Computed values

zircon-type hafnium(IV) silicate, C replacing O (CO), each chemical potential set to the energy per atom of the pure element
functional: rev-vdW-DF2 with HSE06 band edges
remark: not checked against measurements
energy of defect formation with the Fermi level at the gap centre: 8.94 eV
thermodynamically stable charge state at EF = E_VBM + Eg/2: -1 e

Pb2ZrTiO6 (lead zirconate titanate 50/50) (space group R3m), Hf replacing Zr (HfZr), each chemical potential set to the energy per atom of the pure element
functional: HSE06 hybrid DFT
remark: a hybrid suits this metal reservoir poorly; not checked against measurements
energy of defect formation with the Fermi level at the gap centre: -0.14 eV
thermodynamically stable charge state at EF = E_VBM + Eg/2: 0.00 e
defect formation energy ΔHD,q (q = 0, EF = EV): -0.14 eV

2H-tungsten(IV) selenide (space group P6_3/mmc), Bi replacing W (BiW), each chemical potential set to the energy per atom of the pure element
functional: HSE06 hybrid DFT
remark: a lower state may be missing; a hybrid suits this metal reservoir poorly; not checked against measurements
energy of defect formation with the Fermi level at the gap centre: 5.07 eV
thermodynamically stable charge state at EF = E_VBM + Eg/2: -1 e
defect formation energy ΔHD,q (q = 0, EF = EV): 5.28 eV
defect formation energy ΔHD,q (q = -1, EF = EV): 5.82 eV

B-ditantalum pentoxide, C interstitial defect (C_i), each chemical potential set to the energy per atom of the pure element
functional: r2SCAN with HSE06 band edges
remark: a lower state may be missing; not checked against measurements
energy of defect formation with the Fermi level at the gap centre: 0.56 eV
thermodynamically stable charge state at EF = E_VBM + Eg/2: 4 e

InSb (indium monoantimonide), Y replacing In (YIn), each chemical potential set to the energy per atom of the pure element
functional: HSE06 hybrid DFT
remark: an unsure finite-size correction; a hybrid suits this metal reservoir poorly; not checked against measurements
energy of defect formation with the Fermi level at the gap centre: -0.66 eV
thermodynamically stable charge state at EF = E_VBM + Eg/2: 0.00 e
defect formation energy ΔHD,q (q = 0, EF = EV): -0.66 eV

zinc-blende GaP (space group F-43m), interstitial Mo, with the pure elements as reservoirs
functional: HSE06 hybrid DFT
remark: a lower state may be missing; a hybrid suits this metal reservoir poorly; not checked against measurements
energy of defect formation with the Fermi level at the gap centre: 3.56 eV
thermodynamically stable charge state at EF = E_VBM + Eg/2: 0.00 e
defect formation energy ΔHD,q (q = +2, EF = EV): 2.10 eV
defect formation energy ΔHD,q (q = +1, EF = EV): 2.55 eV
defect formation energy ΔHD,q (q = 0, EF = EV): 3.56 eV

cubic yttrium sesquioxide (space group Ia-3), As interstitial defect (As_i), each chemical potential set to the energy per atom of the pure element
functional: r2SCAN with HSE06 band edges
remark: a lower state may be missing; not checked against measurements
energy of defect formation with the Fermi level at the gap centre: 4.46 eV
thermodynamically stable charge state at EF = E_VBM + Eg/2: 1 e

HfZrO4 (space group P-1), As on Hf's site, an ordered alloy, with the pure elements as reservoirs
functional: r2SCAN with HSE06 band edges
remark: not checked against measurements
energy of defect formation with the Fermi level at the gap centre: 8.42 eV
thermodynamically stable charge state at EF = E_VBM + Eg/2: -1 e

hexagonal lanthanum sesquioxide (space group P-3m1), P replacing La (PLa), each chemical potential set to the energy per atom of the pure element
functional: r2SCAN with HSE06 band edges
remark: not checked against measurements
energy of defect formation with the Fermi level at the gap centre: 3.12 eV
thermodynamically stable charge state at EF = E_VBM + Eg/2: 2 e

alpha-AlF3 (space group R-3c), interstitial Cr, with the pure elements as reservoirs
functional: rev-vdW-DF2 with HSE06 band edges
remark: a lower state may be missing; an unsure finite-size correction; not checked against measurements
energy of defect formation with the Fermi level at the gap centre: 2.90 eV
thermodynamically stable charge state at EF = E_VBM + Eg/2: 2 e

cubic dysprosium sesquioxide, Ta interstitial defect (Ta_i), each chemical potential set to the energy per atom of the pure element
functional: HSE06 hybrid DFT
remark: a lower state may be missing; an unsure finite-size correction; a hybrid suits this metal reservoir poorly; the guest's 4f shell is frozen; not checked against measurements
energy of defect formation with the Fermi level at the gap centre: 2.64 eV
thermodynamically stable charge state at EF = E_VBM + Eg/2: 5 e
defect formation energy ΔHD,q (q = +5, EF = EV): -11.04 eV

InN (indium mononitride), Sn replacing In (SnIn), each chemical potential set to the energy per atom of the pure element
functional: rev-vdW-DF2 with HSE06 band edges
remark: an unsure finite-size correction; not checked against measurements
energy of defect formation with the Fermi level at the gap centre: -1.21 eV
thermodynamically stable charge state at EF = E_VBM + Eg/2: 1 e